BaThSb2 (R-3m), (11-20) surface, 6.9 Å film | r2SCAN | mean distance to the nearest neighbour: 3.183 Å | distance between the film's outermost nuclei: 4.937 Å | shortest distance between two atoms: 3.052 Å
La2Sb (Pnma), (001) surface, 10.5 Å film | r2SCAN | mean distance to the nearest neighbour: 3.268 Å | distance between the film's outermost nuclei: 9.237 Å | shortest distance between two atoms: 3.163 Å
LiPoO₂Br (P2₁/m, monoclinic), (010) facet, slab thickness = 8.2 Å | HSE06 | mean distance to the nearest neighbour: 2.070 Å | distance between the film's outermost nuclei: 6.324 Å | shortest distance between two atoms: 1.863 Å
Pd8Ag, (100) film, about 8 Å thick ({110} on the underlying cubic axes), with Pt for the outermost Pd | PBEsol | mean distance to the nearest neighbour: 2.672 Å | height between the outermost atoms: 6.707 Å | distance from a replaced site to the nearest atom of the rest of the film: 2.664 Å
Sc₃NiC₄ (Immm, orthorhombic), (100) facet, slab thickness = 3.4 Å | r2SCAN | mean distance to the nearest neighbour: 1.766 Å | distance between the film's outermost nuclei: 3.511 Å | shortest distance between two atoms: 1.379 Å
HfTa₃Si₂ (Fmm2, orthorhombic), (110) facet, slab thickness = 4.4 Å | r2SCAN | mean distance to the nearest neighbour: 2.596 Å | distance between the film's outermost nuclei: 2.672 Å | shortest distance between two atoms: 2.553 Å
ScZrZn₂ (P4/mmm, tetragonal), (110) facet, slab thickness = 9.2 Å | r2SCAN | mean distance to the nearest neighbour: 2.817 Å | distance between the film's outermost nuclei: 7.327 Å | shortest distance between two atoms: 2.768 Å
Sc5Cu4Al (P4/mmm), (101) surface, 12.6 Å film | r2SCAN | mean distance to the nearest neighbour: 2.725 Å | distance between the film's outermost nuclei: 11.84 Å | shortest distance between two atoms: 2.525 Å
MgAl₂B₆, thin film exposing the (10-10) face, ~14 Å slab cut parallel to {11-20} of the hexagonal parent structure, with Ga occupying the outermost Al sites | PBEsol | mean distance to the nearest neighbour: 1.933 Å | height between the outermost atoms: 12.82 Å | distance from a replaced site to the nearest atom of the rest of the film: 2.461 Å
Zr2Ni7 (C2/m), (001) surface, 11.9 Å film | r2SCAN | mean distance to the nearest neighbour: 2.445 Å | distance between the film's outermost nuclei: 9.997 Å | shortest distance between two atoms: 2.325 Å
TiNbSi₄ (F222, orthorhombic), (110) facet, slab thickness = 6.2 Å | PBEsol | mean distance to the nearest neighbour: 2.443 Å | distance between the film's outermost nuclei: 5.561 Å | shortest distance between two atoms: 2.376 Å
MoMnFeAl (F-43m, cubic), (110) facet, slab thickness = 4.1 Å | PBEsol | mean distance to the nearest neighbour: 2.430 Å | distance between the film's outermost nuclei: 2.601 Å | shortest distance between two atoms: 2.385 Å
MgBi2O4 (C2/m), (010) surface, 8.4 Å film | HSE06 | mean distance to the nearest neighbour: 2.008 Å | distance between the film's outermost nuclei: 6.670 Å | shortest distance between two atoms: 1.917 Å
Ni₂PtF₈ (C2/m, monoclinic), (001) facet, slab thickness = 4.2 Å | HSE06 (remark: not the ground state) | mean distance to the nearest neighbour: 1.933 Å | distance between the film's outermost nuclei: 2.356 Å | shortest distance between two atoms: 1.911 Å
La2Ti2O7 (C2/m), (110) surface, 5.8 Å film | r2SCAN | mean distance to the nearest neighbour: 1.904 Å | distance between the film's outermost nuclei: 4.562 Å | shortest distance between two atoms: 1.791 Å
CoNi₂Au₃Sn₆ (C2/m, monoclinic), (100) facet, slab thickness = 19.0 Å | r2SCAN | mean distance to the nearest neighbour: 2.603 Å | distance between the film's outermost nuclei: 18.11 Å | shortest distance between two atoms: 2.514 Å
Rh₃Sn₄ (R-3m, rhombohedral), (10-11) facet, slab thickness = 7.0 Å | r2SCAN | mean distance to the nearest neighbour: 2.642 Å | distance between the film's outermost nuclei: 5.654 Å | shortest distance between two atoms: 2.609 Å
Ti₂MoFe (P4/mmm, tetragonal), (110) facet, slab thickness = 6.4 Å | PBEsol | mean distance to the nearest neighbour: 2.541 Å | distance between the film's outermost nuclei: 4.428 Å | shortest distance between two atoms: 2.449 Å
In₂ZrF₆ (C2/m, monoclinic), (010) facet, slab thickness = 15.5 Å | HSE06 | mean distance to the nearest neighbour: 2.101 Å | distance between the film's outermost nuclei: 14.19 Å | shortest distance between two atoms: 1.939 Å
CaCu₄P₂ (P4₂/mnm, tetragonal), (001) facet, slab thickness = 3.7 Å | r2SCAN | mean distance to the nearest neighbour: 2.301 Å | distance between the film's outermost nuclei: 2.488 Å | shortest distance between two atoms: 2.208 Å
ScCr₂Te₄ (C2/m, monoclinic), (010) facet, slab thickness = 9.9 Å | r2SCAN | mean distance to the nearest neighbour: 2.722 Å | distance between the film's outermost nuclei: 8.700 Å | shortest distance between two atoms: 2.643 Å
yttrium orthoaluminate, thin film exposing the (010) face, about 11 Å thick, orientation given in the ordered crystal's axes, with sulfur in place of the outermost oxygen | PBEsol | mean distance to the nearest neighbour: 1.989 Å | height between the outermost atoms: 11.53 Å | distance from a replaced site to the nearest atom of the rest of the film: 2.227 Å
Tl₄ZrSe₄ (C2/m, monoclinic), two-dimensional structure, 2-layer slab | r2SCAN+rVV10 | mean distance to the nearest neighbour: 2.824 Å | height between the outermost atoms: 12.21 Å | mean spacing of the layers: 7.031 Å
Sc₈C₂N₃ (C2/m, monoclinic), (110) facet, slab thickness = 16.6 Å | r2SCAN | mean distance to the nearest neighbour: 2.197 Å | distance between the film's outermost nuclei: 15.45 Å | shortest distance between two atoms: 2.100 Å
Ru5RhPt2 (P3m1), (11-20) surface, 4.1 Å film | r2SCAN | mean distance to the nearest neighbour: 2.464 Å | distance between the film's outermost nuclei: 2.796 Å | shortest distance between two atoms: 2.369 Å
Ta4Mn (I4/m), (110) surface, 15.3 Å film | r2SCAN | mean distance to the nearest neighbour: 2.649 Å | distance between the film's outermost nuclei: 13.73 Å | shortest distance between two atoms: 2.488 Å
Ba₂SrAu₆ (P6/mmm, hexagonal), (10-10) facet, slab thickness = 21.4 Å | r2SCAN | mean distance to the nearest neighbour: 2.967 Å | distance between the film's outermost nuclei: 19.14 Å | shortest distance between two atoms: 2.737 Å
VCr₇ (I4/mmm, tetragonal), (100) facet, slab thickness = 10.0 Å | r2SCAN | mean distance to the nearest neighbour: 2.401 Å | distance between the film's outermost nuclei: 8.119 Å | shortest distance between two atoms: 2.357 Å
MgZrPd2 (Fm-3m), (110) surface, 6.9 Å film | r2SCAN | mean distance to the nearest neighbour: 2.734 Å | distance between the film's outermost nuclei: 4.902 Å | shortest distance between two atoms: 2.678 Å
Mn2Ge (P-62m), (10-10) surface, 5.6 Å film | PBEsol | mean distance to the nearest neighbour: 2.408 Å | distance between the film's outermost nuclei: 3.703 Å | shortest distance between two atoms: 2.393 Å
HfGeSe (P4/nmm), (100) surface, 7.4 Å film | r2SCAN | mean distance to the nearest neighbour: 2.651 Å | distance between the film's outermost nuclei: 6.052 Å | shortest distance between two atoms: 2.593 Å
cesium tribromide (Pnma, orthorhombic), (010) facet, slab thickness = 9.8 Å | r2SCAN | mean distance to the nearest neighbour: 2.815 Å | distance between the film's outermost nuclei: 6.699 Å | shortest distance between two atoms: 2.502 Å